First-principles data

Crystal	Case	Method	Remark	Result
the gas-phase dissociative electron attachment e⁻ + Ti(O)H2 → Ti(O)H + H⁻	-	PBE0-D3(BJ)//ωB97X-D3(BJ)	not checked against measurements	thermochemical reaction threshold ΔE(0 K) 1.93 eV
clean (110) surface of molybdenum	tricarbonyl(cycloheptatriene)molybdenum adsorbed, 1.12 nm² cell	transition-state theory on optB88-vdW//r2SCAN+rVV10	not checked against measurements; the adsorbed molecule has a nearly broken bond	Arrhenius activation energy of molecular desorption at 250 °C 5.10 eV; common logarithm of k_des in s⁻¹ for the molecularly adsorbed species leaving intact at 150 °C -40.2; common logarithm of k_des in s⁻¹ for the molecularly adsorbed species leaving intact at 250 °C -28.5; common logarithm of k_des in s⁻¹ for the molecularly adsorbed species leaving intact at 350 °C -20.6; common logarithm of k_des in s⁻¹ for the molecularly adsorbed species leaving intact at 450 °C -15.0